Calculated properties

- rearranged bare C54-TiSi2(001) carrying 7.7 adsorbed I per nm², 1.57 nm² cell: r2SCAN+rVV10 (remark: a rebuilt layer, which a real surface needn't reach; from a provisional projection) mean ICOHP in the unmodified structure for the back bonds to Si that remain intact when surface Ti binds 4 added I and is lifted -2.27 eV, mean ICOHP after surface treatment for the intact titanium–silicon back bonds of a lifted surface Ti attached to 4 added I -1.81 eV
- Si(111):F with one F on every top-layer Si atom, plus 3.5 adsorbed F per nm², 1.15 nm² cell: r2SCAN+rVV10 (remark: a rebuilt layer, which a real surface needn't reach; from a provisional projection) average back-bond ICOHP to Si before surface modification (bonds that stay intact, surface Si that receives 1 added F) -5.70 eV, bond-averaged ICOHP for intact back bonds from surface Si with 1 added F to neighboring Si, after modification -5.68 eV
- rearranged bare (0001)-oriented beta-Si3N4 surface after adsorbing 9.3 × 10¹⁴ Cl atoms/cm², 1.50 nm² cell: r2SCAN+rVV10 (remark: a rebuilt layer, which a real surface needn't reach; from a provisional projection) avg. ICOHP (N–Si back bonds, intact), before modification, surface N binding 1 added Cl -9.39 eV, ⟨ICOHP⟩ of intact N–Si backbonds, after modification, surface N with 1 added Cl -8.05 eV
- Br-covered CoSi2(111), Si-Co-Si trilayer terminated (16.4 Br per nm², starting from the bare surface), 1.10 nm² cell: r2SCAN+rVV10 (remark: a rebuilt layer, which a real surface needn't reach; from a provisional projection; r2SCAN+rVV10's magnetism here may be an artefact) avg. ICOHP (Co–Si back bonds, intact), before modification, surface Co binding 1 added Br -1.91 eV, ⟨ICOHP⟩ of intact Co–Si backbonds, after modification, surface Co with 1 added Br -2.11 eV